{"formula": "adsorbed O3 on a bare α-MoO3 (010) surface", "case": "molecularly adsorbed at 0.77 per nm²", "xc": "RPBE-D3//r2SCAN+rVV10", "adsorption energy (negative if bound) [eV]": -0.10}
{"formula": "clean Ru(0001) surface", "case": "reaction Ru(PhEt)(Et-chd) → Ru(PhEt)* + Et-chd* (Ru(PhEt)(Et-chd) = (1-ethyl-1,4-cyclohexadiene)(ethylbenzene)ruthenium) at a full inhibitor layer of pyridine (bound by pyridine → pyridine*; 2.5 per nm²), 1.57 nm² slab cell, gas phase at 10 Pa", "xc": "transition-state theory on rev-vdW-DF2//r2SCAN+rVV10", "remark": "not checked against measurements; from a constrained structure, not a true saddle; its electronic state is in doubt; the inhibitors move aside, over an unknown barrier; with estimated vibrations", "log10 of the rate constant of the reaction from the adsorbed state in s⁻¹ (250 °C)": -32.2}
{"formula": "one K atom on free-standing monolayer 1T-SnS2 with two S vacancies, one in each face and as close as they can be", "xc": "HSE06+rVV10 on r2SCAN+rVV10 geometries", "remark": "not checked against measurements; the highest hop lies on one face, not in the crossing", "barrier to pass through the sheet from where it lands [eV]": 1.56}
{"formula": "reaction SiI3* → SiI2* + I* on Si-terminated ZrSi2(021) (axes c < a < b)", "xc": "rev-vdW-DF2", "remark": "not checked against measurements", "reaction energy (each species adsorbed separately) [eV]": -0.94}
{"formula": "a shorted capacitor of polar (Pca21) Hf0.5Zr0.5O2 (001) between W(110) electrodes", "case": "8 cation planes thick, ordered alloy, bcc W strained to fit the film, abrupt single-domain model, polarization counted from cubic fluorite, with La in place of all the outermost cations and 1/2 O removed for each outermost cation at its top interface, polarized away from the top interface, planes counted from the interface that the polarization points away from", "xc": "r2SCAN+rVV10", "remark": "not checked against measurements", "out-of-plane polar cation-anion offset in cation plane 2 [Å]": 0.40, "out-of-plane polar cation-anion offset in cation plane 3 [Å]": 0.29, "out-of-plane polar cation-anion offset in cation plane 4 [Å]": 0.29, "out-of-plane polar cation-anion offset in cation plane 5 [Å]": 0.29, "out-of-plane polar cation-anion offset in cation plane 6 [Å]": 0.29, "out-of-plane polar cation-anion offset in cation plane 7 [Å]": 0.29}
{"formula": "α-cristobalite SiO2(101) surface with 4.9 single silanols/nm²", "case": "etch step (*O)3Hf(OH) + HF(g) → (*O)3HfF + H2O(g) (HF replacing OH; Hf in place of the reacting Si atom), 1.63 nm² surface cell", "xc": "rev-vdW-DF2//r2SCAN+rVV10", "remark": "not checked against measurements", "reaction energy (from the separated reactants to the separated products) [eV]": -0.47, "reaction energy (from the separated reactants to the adsorbed products, before desorption) [eV]": -1.14, "desorption energy of the gaseous product [eV]": 0.68}
{"formula": "non-crystalline Ga-Zn oxide of metal composition Ga:Zn = 5:1", "case": "O atom (bonded to 3 Ga; 2.70 Å from the defect) at an O vacancy holding one H (charge +1; as H on metal; the missing O was bonded to 3 Ga; nearest metals Ga at 1.8 Å, Ga at 2.0 Å, Ga at 2.0 Å, Zn at 3.2 Å and Ga at 3.4 Å)", "xc": "DFT (r2SCAN)", "remark": "such values missed their lab check; a learned potential made the glass; includes a lasting rearrangement of the glass", "quadrupole coupling C_Q of ¹⁷O [MHz]": 6.61, "field-gradient asymmetry η": 0.16}
{"formula": "Ir(111), with a quarter layer of O in fcc hollows (2×2)", "case": "Cl atom (in a molecule with no bond to the surface; bonded to 2 F) of intact adsorbed ClF3, coverage 0.98 per nm²", "xc": "r2SCAN on r2SCAN+rVV10 geometries", "remark": "partly dissociated, with a bond stretched by over 18%; at best metastable, as a reacted form is lower; a charge-transfer final state, so the main line may lie higher", "Bader charge of Cl (with the core hole, counting its charge) [e]": 0.92, "adsorbate's gain of Bader electrons with the core hole (which overstates the charge transfer)": 1.11}
{"formula": "gaseous PtCl2", "case": "name: platinum dichloride", "xc": "ωB97M-V//ωB97X-D3(BJ)", "change in the cation's energy on relaxing from the neutral's geometry [eV]": -0.02, "change in the anion's energy on relaxing from the neutral's geometry [eV]": -0.14}
{"formula": "loss of one F atom from adsorbed SiF3I to the surface, forming SiF2I* and F*, on Si-terminated Mo3Si(110)", "xc": "optB88-vdW//rev-vdW-DF2", "remark": "not checked against measurements", "reaction energy (each species adsorbed separately) [eV]": -0.94}
{"formula": "polar orthorhombic (Pca21) ZrO2", "case": "(111) film at -2% biaxial strain, uniform polarization reversal through the tetragonal structure", "xc": "DFT (PBEsol)", "remark": "the same calculation in r2SCAN+rVV10 missed its lab check; real films switch at far lower fields", "intrinsic coercive field from the path's steepest slope (forward) [MV/cm]": 8.8, "intrinsic coercive field from the path's steepest slope (backward) [MV/cm]": 8.7}
{"formula": "gas-phase reaction MoOF4 + cyclo[NHSiH2NHSiH2] → MoO(cyclo[NSiH2NHSiH2])F3 + HF", "case": "second reactant: a molecular model of a silazane ring of two Si; surface modeled: silicon nitride", "xc": "ωB97X-D3(BJ)", "Mo-N distance (new bond in the first product) [Å]": 1.87, "Mo-N Mayer bond order (new bond in the first product)": 1.14, "Hirshfeld charge on the Mo in the first product [e]": 1.04, "H-F distance (new bond in the second product) [Å]": 0.93, "H-F Mayer bond order (new bond in the second product)": 0.97}
{"formula": "gaseous HfF3(OH)⁻", "case": "doublet, anion of: trifluoro(hydroxo)hafnium", "xc": "ωB97X-D3(BJ)", "Hirshfeld spin population on the hydroxo ligand": 0.03}
{"formula": "non-crystalline In-Zn oxide of metal composition In:Zn = 1:1", "case": "O atom (bonded to 2 In and 2 Zn; 3.98 Å from the defect) at interstitial H (charge -1; as H on metal; nearest metals In at 1.8 Å, In at 2.0 Å, In at 2.9 Å, In at 2.9 Å and In at 3.0 Å)", "xc": "LAK on r2SCAN geometries", "remark": "such values missed their lab check; a learned potential made the glass; usually not the lowest form at this charge", "quadrupole coupling C_Q of ¹⁷O [MHz]": 1.95}
{"formula": "RuAl(110) slab, initially bare, with Cl surface coverage of 8.0 atoms per square nanometre", "case": "1.00 nm² surface cell", "xc": "r2SCAN+rVV10", "remark": "r2SCAN+rVV10's magnetism here may be an artefact", "mean Bader charge (added Cl bonded to 1 Al and 2 Ru) [e]": -0.65, "mean Cl-Ru bond length (added Cl bonded to 1 Al and 2 Ru) [Å]": 2.525, "mean Cl-Al bond length (added Cl bonded to 1 Al and 2 Ru) [Å]": 2.310}
{"formula": "Si-I", "case": "substitutional Fe, charge +1, spin 3/2, about Cs symmetry, nucleus: Si with 3 Si at 2.32 to 2.37 Å and 1 Fe at 2.39 Å, 2.39 Å from the atom with the most spin, mean of 2 alike", "xc": "DD-PBE0 on HSE06 geometries", "remark": "not fully relaxed; may be spin-contaminated; not a gapped ground state in this method; sensitive to the k-mesh; rough, as it's sensitive to the k-mesh; the isotropic part lacks core polarization", "isotropic ²⁹Si hyperfine coupling a [MHz]": 23.4, "axial ²⁹Si hyperfine coupling b (A∥ = a + 2b) [MHz]": 3.97}
{"formula": "non-crystalline In-Zn oxide of metal composition In:Zn = 1:3", "case": "O atom (bonded to 3 In and 1 Zn; 3.41 Å from the defect) at interstitial H (charge -1; as H on metal; nearest metals Zn at 1.6 Å, Zn at 1.9 Å, In at 2.9 Å, Zn at 3.0 Å and Zn at 3.0 Å)", "xc": "LAK on r2SCAN geometries", "remark": "such values missed their lab check; a learned potential made the glass; usually not the lowest form at this charge", "quadrupole coupling C_Q of ¹⁷O [MHz]": 4.02}
{"formula": "gaseous LuH2⁻", "case": "singlet, anion of: lutetium dihydride", "xc": "ωB97X-D3(BJ)", "Hirshfeld charge on the Lu atom [e]": -0.37, "Hirshfeld charge on each H atom [e]": -0.32}
{"formula": "Ni(CH2CHCH2) adsorbed on Ni/Si-terminated NiSi(111) precovered with 13.0 Si per nm²", "case": "1.16 nm² cell", "xc": "RPBE//rev-vdW-DF2", "remark": "the same calculation in rev-vdW-DF2 missed its lab check on clean surfaces", "formation energy (against Ni(s), CH4(g) and H2(g)) [eV]": 2.65, "change in adsorption energy from the clean surface (positive if weaker) [eV]": 0.48}
{"formula": "gas-phase dissociative electron attachment e⁻ + SiMe2(NC4H8) → SiMe2⁻ + NC4H8", "case": "ligand: pyrrolidino", "xc": "CCSD(T)//ωB97X-D3(BJ)", "remark": "not checked against measurements", "thermochemical threshold energy at 0 K [eV]": 2.45}
{"formula": "tetragonal Ta", "sg": "P42/mnm", "case": "Cu in an interstitial position", "xc": "DFT (r2SCAN)", "remark": "not checked against measurements", "solution energy (against bulk Cu) [eV]": 2.45}
{"formula": "zinc-blende GeSi", "sg": "F-43m", "case": "La dopant on a Ge site, chemically ordered cell, net defect charge -1, La relaxes to a quasi-interstitial position next to its vacated site, carrier scattering of phonons omitted", "xc": "r2SCAN + T-matrix and Boltzmann transport", "remark": "this method missed its lab check on dopants that give free carriers; the real, disordered material conducts heat much less well; rough, as an atom is too loosely held to be harmonic", "lattice thermal conductivity at 300 K (1e17 defects/cm³) [W/(m K)]": 125, "lattice thermal conductivity at 300 K (1e18 defects/cm³) [W/(m K)]": 107, "lattice thermal conductivity at 300 K (1e19 defects/cm³) [W/(m K)]": 61.0, "lattice thermal conductivity at 300 K (1e20 defects/cm³) [W/(m K)]": 21.2}
{"formula": "C at the Σ7 (321)[-111] symmetric tilt grain boundary in fcc Rh", "case": "one solute atom per 0.81 nm²", "xc": "DFT (r2SCAN)", "remark": "only its sign was checked against measurements; the host has moments that may be an artifact", "Rice-Wang change in the work of separation per solute atom (negative if embrittling) (solute at its most stable site on either fracture surface) [eV]": -0.67, "change in the work of separation per area (solute at its most stable site on either fracture surface) [J/m²]": -0.13}
{"formula": "gaseous W(CO)5(N2)", "case": "name: pentacarbonyl(dinitrogen)tungsten", "xc": "binary-encounter-Bethe (BEB) theory on Hartree-Fock orbitals with an ωB97M-V threshold", "remark": "not checked against measurements; its ionization threshold is unsure; Hartree-Fock's electronic state may differ from DFT's", "peak total electron-impact ionization cross section [Å²]": 20.6, "electron energy at the peak of the ionization cross section [eV]": 89}